DFT results

Task: estimate the DD-PBE0 result for F_O in amorphous In-Ga-Zn-O (In:Ga:Zn = 4:1:1) (O site, originally CN = 4 with r(O–In) = 2.05, 2.18, 2.26, 2.46 Å) (remark: a learned potential made the glass; not checked against measurements; one site in one model).
Answer: charge-state transition level (1+/1-) under the CBM -0.87 eV

Task: estimate the B2GP-PLYP-D3(BJ)//ωB97X-D3(BJ) result for the gas-phase dissociative electron attachment e⁻ + GeOBr2 → GeOBr + Br⁻ (remark: not checked against measurements).
Answer: reaction threshold energy from thermochemistry at 0 K -0.30 eV

Task: estimate the r2SCAN+rVV10 result for a surface O atom (bonded to 3 Hf, and to Si of the adsorbate; 1.3 Å below the adsorbate-free surface's top heavy atom) beside the adsorbed product of the step O-H* + Si(nPr)(OMe)3 → O-Si(nPr)(OMe)2* + MeOH on (-111)-oriented monoclinic HfO2 after surface hydroxylation (2.3 × 10¹⁴ terminal and 2.3 × 10¹⁴ bridging OH groups/cm²) (areal coverage of 0.76 per square nanometer) (remark: the product may have lower forms).
Answer: shortest O-Hf bond distance 2.21 angstrom, largest bonded O–Hf distance 2.26 angstrom and interatomic distance of the O-Si bond (substrate to adsorbate) 1.86 angstrom

Task: estimate the r2SCAN-D4/SMD//B3LYP-D4 result for F⁻ attack on a Ge(SiH3)(OH)2-SiH3 cluster representing SiGe with Ge–Si bond rupture in aqueous medium (plus 4 explicit H2O, etchant conc. 1 M, proceeding associatively) (remark: this method missed its lab check; ωB97M-V's barriers for Ge and SiGe are far above those from measured etch rates).
Answer: Gibbs free energy of activation ΔG‡ at 25 °C for the greatest climb from the reactants or any previously reached minimum 115.7 kJ/mol and log₁₀(k_TST/s⁻¹) per bond (25 °C, [etchant] = 1 M) -7.5

Task: estimate the r2SCAN+rVV10 result for a free-standing (100) film of 6 cation layers cut from rutile (P42/mnm) TiO2 (2×2 cell, with 5 H2O taken up on each face per 54 Å² cell) (remark: not checked against measurements).
Answer: distance between cation planes 1 and 2, counting inward from the surface (average of top and bottom faces) 2.262 angstrom, distance between cation planes 2 and 3, counting inward from the surface (average of top and bottom faces) 2.326 angstrom and distance between cation planes 3 and 4, counting inward from the surface (average of top and bottom faces) 2.273 angstrom

Task: estimate the RPBE//rev-vdW-DF2 result for the Ir(c-CCHCHCHCH)(CH2CHCHCH2) adsorbate on the (111) facet of Ir (remark: the same calculation in rev-vdW-DF2 missed its lab check).
Answer: E_f [reference phases: Ir(s), CH4(g), H2(g)] 11.21 eV

Task: estimate the r2SCAN result for In-doped wurtzite GaN with In on 33.3% of cation sites ((0001) film, +3% epitaxial strain, one Ga32In16N48 SQS supercell) (remark: the same calculation in HSE06 missed its lab check).
Answer: calculated energy band gap (counting any defect levels) 1.06 eV

Task: estimate the G0W0 from r2SCAN + r2SCAN relaxation energies result for a titanium interstitial (Ti_i) in monoclinic Al7ScN8 [Cm, monoclinic] (ordered alloy) (remark: a lower state may be missing; less sure for a partly filled d or f shell; an unsure finite-size correction; the host's gap may be too narrow; not converged with the cell's size; not checked against measurements).
Answer: charge-state transition level (4+/3+) referenced to the VBM 1.56 eV